PBEsol run on BeCdHgS3 (P3m1) finished: me* = 0.13 m₀
HSE06 run on HgSbTeI (Cm) finished: me* = 0.25 m₀